Calculated properties

According to r²SCAN, an H atom (of a hydroxyl; nearest O at 0.987 and 1.75 Å; its O has Zn at 2.09 Å (which has 4 O), In at 2.19 Å (6 O), In at 2.36 Å (6 O)) at interstitial H (charge -1; as a hydroxyl; nearest metals Zn at 2.5 Å, Ga at 2.7 Å, In at 2.7 Å, Zn at 2.7 Å and In at 2.9 Å) in In-Ga-Zn oxide (amorphous, 3:1:1 metal atomic ratio) (remark: such values missed their lab check, which had only other elements; a learned potential made the glass; it may ionize in a larger cell; metals trap two of the electrons, and in HSE06 such forms are almost never as stable as charge +1) has a quadrupole coupling C_Q of ²H of 0.228 MHz and a field-gradient asymmetry η of 0.06.

According to HSE06 on r²SCAN geometries, an H atom (of a hydroxyl; nearest O at 0.965 and 2.69 Å; its O has Zn at 2.05 Å (which has 4 O), Zn at 2.13 Å (4 O), Zn at 2.47 Å (5 O)) at interstitial H (charge -1; as a hydroxyl; nearest metals Zn at 2.4 Å, Zn at 2.6 Å, Zn at 2.7 Å, Zn at 2.7 Å and Zn at 2.7 Å) in amorphous Ga-Zn-O with Ga:Zn = 1:5 (remark: such values missed their lab check, which had only other elements; a learned potential made the glass; metals trap two of the electrons, and in HSE06 such forms are almost never as stable as charge +1; includes a lasting rearrangement of the glass) has a quadrupole coupling C_Q of ²H of 0.310 MHz and a field-gradient asymmetry η of 0.02.

According to r²SCAN, an H atom (neighbours In at 1.77 Å (which has 5 O); nearest O at 2.64 and 2.72 Å) at an O vacancy holding one H (charge -1; as H on metal; the missing O was bonded to 2 In, 1 Ga and 1 Zn; nearest metals Zn at 2.0 Å, In at 2.2 Å, In at 2.3 Å, Ga at 2.5 Å and Ga at 3.3 Å) in In-Ga-Zn oxide (amorphous, 4:1:1 metal atomic ratio) (remark: such values missed their lab check, which had only other elements; a learned potential made the glass; it may ionize in a larger cell; metals trap two of the electrons, and in HSE06 such forms are almost never as stable as charge +1) has a quadrupole coupling C_Q of ²H of 0.056 MHz and a field-gradient asymmetry η of 0.01.

According to r²SCAN, an H atom (neighbours Zn at 1.70 Å (which has 3 O), Zn at 1.80 Å (4 O); nearest O at 2.60 and 2.61 Å; H at 1.62 Å) at two interstitial H from a split H2 (charge 0; as one H on metal and a hydroxyl; the metals nearest to either H are Zn at 1.7 Å, Zn at 1.8 Å, Zn at 2.2 Å, In at 2.6 Å and In at 2.8 Å) in In-Ga-Zn oxide (amorphous, 2:1:3 metal atomic ratio) (remark: such values missed their lab check, which had only other elements; a learned potential made the glass) has a quadrupole coupling C_Q of ²H of 0.049 MHz and a field-gradient asymmetry η of 0.36.

According to LAK on r²SCAN geometries, an H atom (neighbours Ga at 1.67 Å (which has 5 O), Zn at 1.75 Å (4 O); nearest O at 2.42 and 2.44 Å) at interstitial H (charge -1; as H on metal; nearest metals Ga at 1.7 Å, Zn at 1.8 Å, Ga at 2.2 Å, Zn at 3.0 Å and Ga at 3.1 Å) in amorphous Ga-Zn oxide (Ga:Zn = 2:1) (remark: such values missed their lab check, which had only other elements; a learned potential made the glass; usually not the lowest form at this charge) has a quadrupole coupling C_Q of ²H of 0.082 MHz and a field-gradient asymmetry η of 0.25.

At the r²SCAN level, an H atom (neighbours Ga at 1.56 Å (which has 3 O), Ga at 2.08 Å (4 O); nearest O at 2.39 and 2.51 Å) at an O vacancy with one H 3.0 Å away (charge +1; as H on metal; the missing O was bonded to 2 In and 2 Ga; the metals nearest to the vacant site are In at 2.2 Å, Ga at 2.4 Å, Ga at 2.4 Å, In at 2.8 Å and Ga at 3.4 Å) in amorphous In-Ga-O with In:Ga = 1:1 (remark: such values missed their lab check, which had only other elements; a learned potential made the glass) shows a quadrupole coupling C_Q of ²H of 0.076 MHz and a field-gradient asymmetry η of 0.20.

At the r²SCAN level, an H atom (neighbours Zn at 1.68 Å (which has 3 O), In at 2.08 Å (5 O); nearest O at 2.74 and 2.76 Å) at an O vacancy holding one H (charge +1; as H on metal; the missing O was bonded to 2 In and 2 Zn; nearest metals Zn at 1.9 Å, In at 2.1 Å, Zn at 2.6 Å, In at 3.0 Å and In at 3.6 Å) in amorphous In-Zn oxide (In:Zn = 1:1) (remark: such values missed their lab check, which had only other elements; a learned potential made the glass) shows a quadrupole coupling C_Q of ²H of 0.045 MHz and a field-gradient asymmetry η of 0.37.

According to HSE06 on r²SCAN geometries, an H atom (neighbours Ga at 1.62 Å (which has 3 O), Zn at 1.87 Å (3 O); nearest O at 2.76 and 2.91 Å) at an O vacancy holding one H (charge +1; as H on metal; the missing O was bonded to 2 Ga and 1 Zn; nearest metals Ga at 1.7 Å, Zn at 2.1 Å, Ga at 2.4 Å, Zn at 3.5 Å and Zn at 3.6 Å) in In-Ga-Zn oxide (amorphous, 1:1:2 metal atomic ratio) (remark: such values missed their lab check, which had only other elements; a learned potential made the glass) has a quadrupole coupling C_Q of ²H of 0.066 MHz and a field-gradient asymmetry η of 0.38.